Simulation summary

Calculations on CH₂CH₂I adsorbed on Rh(111) already carrying 9.9 F adatoms per square nanometre (lateral cell area: 1.01 nm²) with r2SCAN+rVV10//rev-vdW-DF2 (remark: the same calculation in rev-vdW-DF2 missed its lab check on clean surfaces; the slab's lower magnetic state isn't used) yield a formation energy referenced to gas-phase CH₄, HI and H₂ of 0.51 eV. With rev-vdW-DF2 on r2SCAN+rVV10 geometries, we obtain for the reaction Si-O + HF → Si-F + H-O of one molecule with one Si-O bond in a-Na₂Si₂O₅ (one site chosen for a low-lying TS, bond length 1.57 Å, attacked Si neighbors: 4 O, leaving O neighbors: 1 Si + 3 Na, angles to the bond: 94°, 99°, 127°) (remark: barely checked against measurements; a learned potential made the glass; other bonds change too; probably about 0.2 eV too low, to judge by coupled cluster on molecules; the search is unsure in glasses with a metal; includes the molecule's move from another atom, where it may react more easily; the attacked bond doesn't fully break; a higher saddle may lie on the way) a reaction barrier measured from the molecule's most stable state beside the bond of 0.07 eV. With r2SCAN+rVV10, we obtain for the band of the antisymmetric deformation of CH3 bonded to Mo and Si (mixed with the umbrella of CH3 bonded to Mo and Si; the lower in wavenumber of 2 such; one mode per cell) at the reacting site before the step Cl* + SiMe3* → SiMe3Cl (earlier: SiMe3Cl dissociates at its bond to Cl) on uncovered (110) face of molybdenum (A_cell = 1.1 nm²) a relative contribution of the named vibration to the band of 78 %. Calculations on 2H-MoTe2 (P63/mmc) with F on 2.08% of the Te sites (5.4×10²⁰ cm⁻³) (bulk layered crystal, periodic array of neutral dopants, at the undoped r2SCAN+rVV10 lattice, site symmetry m, no spin-orbit coupling) with TASK on r2SCAN+rVV10 geometries (remark: not checked against measurements; another form is close in energy, and other methods may prefer it) yield an E_K − E_c in the undoped host of 0.027 eV, a depth of the K hole valley below the top of the valence band in the undoped host of 0.040 eV and a Δ(E_VBM − E_K) of the valence valley at K on doping of 0.017 eV. With r2SCAN+rVV10 + spin-orbit coupling, we obtain for an adatom of N on free-standing monolayer ZrNCl (β) (remark: the same atoms are lower as another defect; such values missed their lab check) a (0/+1) CTL above the VBM of -0.17 eV, a (0/+1) CTL below the CBM of 2.36 eV and a (+1/0) charge transition level relative to the vacuum level of -7.12 eV. Calculations on a surface O atom (bonded to H and Si, and to Mg of the adsorbate; 0.4 Å below the adsorbate-free surface's top heavy atom; one of 2 alike) beside intact adsorbed MgCp2 on amorphous SiO₂ with 4.1 OH groups/nm² (0.69 nm⁻² coverage) with HSE06 ΔSCF on r2SCAN+rVV10 geometries (remark: its lab check passed, but had no case like this; one small patch, and a learned potential made the glass; the surface is metastable, as it has a lower form; partly dissociated, with a bond stretched by over 18%) yield an O 1s binding energy (referenced to the vacuum level of the adsorbate-free surface, calibrated to one measured line) of 538.35 eV and an O 1s core-level shift with respect to the substrate line of 0.18 eV. With HSE06 on r2SCAN geometries, we obtain for an O atom (bonded to 1 Ga and 3 Zn; 3.96 Å from the defect) at an O vacancy with one H 3.5 Å away (charge -1; as H on metal; the missing O was bonded to 3 In and 1 Ga; the metals nearest to the vacant site are In at 1.6 Å, In at 1.8 Å, In at 2.2 Å, Zn at 3.5 Å and Ga at 3.6 Å) in amorphous InGaZnO₄ (remark: such values missed their lab check; a learned potential made the glass; metals trap two of the electrons, and in HSE06 such forms are almost never as stable as charge +1) a ¹⁷O quadrupole coupling C_Q (eQV_zz/h) of 1.04 MHz. With HSE06 on r2SCAN geometries, we obtain for a Zn atom (neighbours O at 1.95, 1.95 and 2.04 Å; H at 1.58 Å; nearest metal Ga at 2.71 Å; 1.58 Å from the defect) at an O vacancy holding one H (charge 0; as H on metal; the missing O was bonded to 1 Ga and 3 Zn; nearest metals Zn at 1.8 Å, Ga at 1.9 Å, Zn at 1.9 Å, Zn at 2.0 Å and Zn at 3.7 Å) in amorphous Ga-Zn oxide (Ga:Zn = 1:1) (remark: not checked against measurements; a learned potential made the glass; it may ionize in a larger cell; the isotropic part lacks core polarization; this form is never the stable one in HSE06) an isotropic HFCC of ⁶⁷Zn of 51.5 MHz, a smallest-magnitude ⁶⁷Zn A-tensor principal component of 48.4 MHz, a principal value of A(⁶⁷Zn) with the second-largest magnitude of 49.5 MHz and a principal ⁶⁷Zn hyperfine coupling constant of largest magnitude of 56.5 MHz. Calculations on a hydrogen-on-carbon substitution (HC) in 4H-carborundum (4H polytype, H displaced from the quasi-cubic C site, q = -1, without phonon-carrier scattering, orientation-averaged) with HSE06 (partly with r2SCAN force constants) + T-matrix and Boltzmann transport (remark: the same calculation in r2SCAN missed its lab check on dopants that give free carriers; the defect's scattering is probably a little low; from a small supercell, whose images affect the defect strongly; rough, as an atom is too loosely held to be harmonic) yield a lattice thermal conductivity κ_L (300 K, 1e17 defects/cm³) of 463 W/m·K, a k_L (300 K, defect conc. 1e18 cm⁻³) of 418 W/m·K, a lattice thermal conductivity at 300 K for a defect concentration of 1 × 10¹⁹ cm⁻³ of 271 W/m·K and a 300 K lattice thermal conductivity at a defect density of 1E20 cm-3 of 95.3 W/m·K. Calculations on In on Hf's site in HfO2 (Pca21) (charge -2, spin 1/2, about C1 symmetry, nucleus: O with 3 Hf at 2.10 to 2.17 Å and 1 In at 2.26 Å, 2.26 Å from the atom with the most spin) with r2SCAN on HSE06 geometries (remark: this charge is never the stable one; the electron may be partly the host's own; in a test radical the isotropic part was over 25% off the all-electron value) yield a ¹⁷O A_iso of -81.5 MHz and an anisotropic ¹⁷O hyperfine coupling constant b (A∥ = a + 2b) of -5.03 MHz. With HSE06 hybrid DFT, we obtain for the magnesium–zinc complex (MgIn–ZnIn) in bixbyite diindium trioxide (Ia3̄) (charge -1, spin 1/2, on the In site with 6 O at a mean 2.18 Å and the In site with 6 O at a mean 2.19 Å, about C1 symmetry, nucleus: Mg with 6 O at 2.10 to 2.18 Å, part of the defect, 2.18 Å from the atom with the most spin) (remark: this charge is never the stable one; the isotropic part lacks core polarization) a magnesium-25 hyperfine interaction along the principal axis of weakest coupling of 1.55 MHz, a principal value of A(²⁵Mg) with the second-largest magnitude of 2.29 MHz and a ²⁵Mg HFC principal component A_ii (largest in magnitude) of 2.30 MHz. With HSE06 on r2SCAN geometries, we obtain for a Ga atom (bonded to 4 O; 3.56 Å from the defect) at an O vacancy (charge +2; the missing O was bonded to 4 In; nearest metals In at 2.1 Å, In at 2.2 Å, In at 2.2 Å, In at 2.2 Å and Ga at 3.4 Å) in amorphous In-Ga oxide (In:Ga = 1:1) (remark: such values missed their lab check; a learned potential made the glass) a ⁷¹Ga NMR quadrupolar coupling parameter C_Q of 30.6 MHz. With ωB97M-V/C-PCM//B3LYP-D4, we obtain for the aqueous cleavage of the Si-Si bond of SiH(OSiH3)(SiH3)-SiH3 (a cluster model of silicon's native oxide) by HF2⁻ with NH4⁺ (1 M pre-complexed etchant, +3 explicit H2O, associative route) (remark: this method missed its lab check; the change with temperature is unreliable; B3LYP-D4 and ωB97M-V disagree, so the saddle may be misplaced) a log10 of the reaction rate per bond in 1/s from the Eyring equation at 80 °C with the preassociated etchant complex at 1 M of -1.6. Calculations on vacancy-mediated antimony diffusion in tetragonal iridium(IV) oxide (P4₂/mnm) (on the Ir sublattice, in a pair with one Ir vacancy) with r2SCAN meta-GGA (remark: not checked against measurements; a structure wasn't relaxed in its final electronic state) yield a solute–vacancy binding enthalpy at 0 K (positive when the pair is bound) of 0.32 eV. With r2SCAN+rVV10, we obtain for CO adsorbed on β-Si3N4(0001) with 6.0 Si-H and 6.0 NH per nm² (coverage 0.67 per nm², intact) (remark: not checked against measurements) an adsorption energy (negative if bound) of -0.14 eV. Calculations on H-containing N_Si complex near the SiO₂/Si(001) interface (model no. 2) (distance from interface 1 into the Si: 8.3 Å) with r2SCAN meta-GGA (remark: one site in one model; the passivant doesn't stay bonded at the defect; this method missed its lab check) yield a relaxed Si-H bond length, charge 0 of 1.471 Å, a harmonic wavenumber of the Si-H stretching vibration for charge state 0 of 2272 1/cm, an anharmonic Si-H stretch wavenumber, charge state 0 of 2180 1/cm, a harmonic ν(Si-D) at q = 0 of 1635 1/cm and an anharmonic Si-deuterium stretching vibrational frequency in the 0 charge state of 1588 1/cm. With r2SCAN meta-GGA, we obtain for a Ga vacancy near the Si₃N₄/Al₀.₂₅Ga₀.₇₅N interface, polar faces (depth 0.7 Å into Al₀.₂₅Ga₀.₇₅N from interface 1 (metal-face Al₀.₂₅Ga₀.₇₅N(0001)/Si₃N₄ interface), bonded to 4 N) (remark: one site in one model; one charge is only metastable; includes a wider rearrangement of the stack; the same calculation in HSE06 missed its lab check) a Fermi level position above the Al₀.₂₅Ga₀.₇₅N VBM where the stable charge state changes between +2 and +1 of -0.02 eV. Calculations on the scandium–tantalum complex (ScZr–TaZr) in monoclinic zirconium(IV) oxide (charge +1, spin 1/2, about C1 symmetry, nucleus: Zr with 7 O at 2.06 to 2.23 Å, 2.2 Å from the atom with the most spin) with PBEsol on HSE06 geometries yield a quadrupole interaction constant eQV_zz/h for zirconium-91 of -21.5 MHz and a spin density integrated over the atom's Voronoi cell of -0.011 electrons. With r2SCAN with a full core hole, we obtain for an O atom (neighbours Ga at 1.83 Å (which has 4 O), Ga at 1.89 Å (4 O), Ga at 1.91 Å (5 O)) in amorphous Ga-Zn oxide (Ga:Zn = 2:1) (defect-free, quenched sample 7, 1 eV broadening, energy scale calibrated to ZnO's measured peak) (remark: such values missed their lab check; a learned potential made the glass) an O K-edge XANES onset energy at σ = 0.25 Mb of 533.17 eV, an E_centroid (O K-edge XAS, 528–548 eV) of 538.79 eV, a 1st peak energy in O K-XANES (of 2 peaks) of 535.1 eV and an O K-edge XAS peak position (peak 2 of 2) of 540.4 eV. With r2SCAN+rVV10, we obtain for the reaction Zn-O + H2 → Zn-H + H-O of one molecule with one Zn-O bond in amorphous ZnSnO3 (at one 2.07 Å bond picked as typical, with the attacked Zn bonded to 4 O, and the leaving O to 3 Zn and 1 Sn at angles of 80°, 109° and 125° to the bond) (remark: a learned potential made the glass; other bonds change too; the energy may include a settling of the glass) a zero-point contribution to the precursor-state energy (referenced to the gas-phase molecule and pristine glass) of 0.18 eV. With HSE06 hybrid DFT, we obtain for the boron–oxygen complex (BSi–ON) in sinoite (disilicon dinitride oxide) (charge -1, spin 1/2, about C1 symmetry, nucleus: Si with 1 O at 1.61 Å and 3 N at 1.73 to 1.74 Å, 2.74 Å from the atom with the most spin) (remark: this charge is never the stable one; the isotropic part lacks core polarization) a ²⁹Si HFC A_xx (principal value of smallest magnitude) of -19.9 MHz, a median-magnitude eigenvalue of A(²⁹Si) of -20.0 MHz and a silicon-29 hyperfine interaction along the principal axis of strongest coupling of -22.6 MHz. Calculations on the reaction AlH(Cp)* → AlH* + (Cp)* on Al/Cu-terminated θ-CuAl2(101) with harmonic transition-state theory on optB88-vdW//rev-vdW-DF2 (remark: the same calculation in rev-vdW-DF2 missed its lab check on barriers; DFT didn't follow the whole path) yield a log10 k_fwd (s⁻¹) at 200 °C of 4.8, a log10 k_fwd (s⁻¹) at 300 °C of 6.0, a log10 k_fwd (s⁻¹) at 400 °C of 6.9 and a base-10 logarithm of the per-site reverse rate constant in s⁻¹ at 300 °C and unit coverages of 8.1. With r2SCAN ΔSCF on r2SCAN+rVV10 geometries, we obtain for an F atom (in F5W; bonded to W; F-W 1.88 Å) of the adsorbed product of the step WF6 → WF5* + F* on clean GaN(101̄0) slab (1.01 nm⁻² coverage) (remark: not checked against measurements; the product may have lower forms) an initial-state contribution to the F 1s core-level shift relative to F bonded to W in gas-phase WF₆ of -1.97 eV. Calculations on an O atom (bonded to 2 In and 1 Ga; 3.32 Å from the defect) at an O vacancy with one H 3.6 Å away (charge -1; as H on metal; the missing O was bonded to 3 In and 1 Ga; the metals nearest to the vacant site are Ga at 1.3 Å, In at 1.7 Å, In at 2.6 Å, In at 2.6 Å and In at 3.7 Å) in amorphous InGaO_x (In/Ga = 3/1) with HSE06 on r2SCAN geometries (remark: such values missed their lab check; a learned potential made the glass; metals trap two of the electrons, and in HSE06 such forms are almost never as stable as charge +1) yield a ¹⁷O quadrupole coupling C_Q (eQV_zz/h) of 4.76 MHz.